Measurements on LaLuO3 (perovskite, Pnma) find an optical gap of 5.6 eV. r2SCAN gives lanthanum lutetium oxide in R-3, rhombohedral a calculated lowest direct bandgap of 4.66 eV.

r2SCAN gives Rb2NpO2F4 in C2/m, monoclinic a spontaneous magnetization of 0.072 T.

r2SCAN predicts that PdCu4Sb in F-43m has an ε1 at 633 nm of -15 and an optical dielectric constant (imaginary part, 633 nm) of 25.

r2SCAN gives ZrCoIrGa in F-43m, cubic a L* (CIELAB colour) of 72, an a* of -2, a b* coordinate in CIELAB colour space of -4 and a CIELAB chroma C* of 4.

r2SCAN+rVV10 gives half-Heusler GdPdBi a Gd–Pd nearest-neighbor distance of 2.90 Å and a Pd–Bi nearest-neighbor distance of 2.90 Å.

r2SCAN+SOC predicts that BaSrZnTe3 in Pnma, orthorhombic has a VB spin splitting of 0.00 meV, an α (VB spin splitting) of 0.00 eV Å, an energy separation of the spin-split conduction bands of 0.00 meV and a spin-splitting parameter α of the conduction band of 0.00 eV Å.

r2SCAN predicts that Sc6CuIn2 in P-62m, hexagonal has a reflectance at 450 nm of 43 %, a reflectance at 550 nm of 44 %, a reflectance at 633 nm of 52 % and a reflectance at 650 nm of 53 %.

r2SCAN predicts that MoMnRhSi in F-43m, cubic has an unscreened Drude plasma energy of 2.57 eV, a lowest plasmon energy ħω_pl of 19.42 eV, a total solar absorptance of an opaque surface of 46 %, a visible light transmission (VLT) through a 10 nm film of 14 % and an absorptive part ε2 of the interband dielectric function averaged from 800 to 2500 nm of 16.

r2SCAN predicts that EuMnNH2 in P4/mmm, tetragonal has a spectral position of the reflectivity minimum of 660 nm and a dip reflectivity R_dip of 36 %.

r2SCAN+rVV10 predicts that cerium monotelluride in Pm-3m, cubic has an imaginary part of the interband dielectric function at 0.5 eV of 24, an imaginary part of the interband dielectric function at 0.75 eV of 20, an imaginary part of the interband dielectric function at 1 eV of 11, an imaginary part of the interband dielectric function at 1.25 eV of 9.5, an imaginary part of the interband dielectric function at 1.5 eV of 7.1 and an imaginary part of the interband dielectric function at 2 eV of 4.4.

r2SCAN+rVV10 gives In2ZrF6 in C2/m, monoclinic a mh* (6° from c) of 0.77 m0, a hole effective mass at 6° from the normal to the bc plane of 1.1 m0 and a hole eff. mass (b direction) of 1.8 m0.

r2SCAN gives BaPd3Si2 in P6/mmm, hexagonal a 5d-projected local density of states at the Fermi level per eV per barium atom of 1.16, a 4d-projected local density of states at the Fermi level per eV per palladium atom of 0.26 and a 3p-projected local density of states at the Fermi level per eV per silicon atom of 0.51.